When Mo diffusion along the coincidence interface of Ru(0001) with Si-terminated 3C-SiC(111) (4:3 heterointerface supercell, azimuthal angle 30°, misfit strain of 1.4% and 1.4% accommodated in SiC) is calculated with RPBE (remark: the same calculation in r2SCAN missed its lab check; an idealized interface), the Arrhenius activation energy for diffusion along [2-1-10], including any point-defect formation term is 4.15 eV, the Arrhenius activation energy for diffusion along [01-10], including any point-defect formation term is 4.15 eV, the activation energy in the easiest direction minus the bulk value is -0.75 eV and the Qgb − Qv + E_seg (minimum over directions, E_seg < 0 for segregation) is -1.12 eV.
We ran hybrid DFT (HSE06) on a near-interface H_i at the InP(001)/pseudomorphic In0.5Ga0.5As interface (d = 3.1 Å from interface 1 into In0.5Ga0.5As, 1 As bond(s) for q = +1, 1 Ga bond(s) for q = -1) (remark: one site in one model; one charge is only metastable; this method missed its lab check) and found that its thermodynamic charge transition level ε(+1/0) referenced to the In0.5Ga0.5As valence band maximum is 1.10 eV, its distance below the In0.5Ga0.5As CBM of the Fermi level at which charge states +1 and 0 have equal formation energy is -0.59 eV, its thermodynamic charge transition level ε(+1/0) referenced to the InP valence band maximum is 1.57 eV and its distance below the InP CBM of the Fermi level at which charge states +1 and 0 have equal formation energy is -0.25 eV.
We ran ωB97M(2) with measured sublimation enthalpies on the reaction Ir(acac)(CO)2(g) + B2H6(g) → Ir(s) + 3/2 C2H4(g) + 4 CO(g) + 1/2 H2(g) + 2 BH3(g) (acac: acetylacetonate) (remark: the same calculation in ωB97M-V missed its lab check) and found that its ΔrH(298 K) is 5.56 eV.
When a C–Mg defect pair (C_O–Mg_Zr) in baddeleyite (zirconia) (charge -1, spin 1/2, on the O site with 3 Zr at a mean 2.09 Å, about C1 symmetry, nucleus: Zr with 6 O at 2.10 to 2.29 Å and 1 C at 2.38 Å, 2.38 Å from the atom with the most spin) is calculated with hybrid DFT (HSE06) (remark: this charge is never the stable one), the Nf↑ − Nf↓ in the atom's PAW sphere is 0.001 electrons.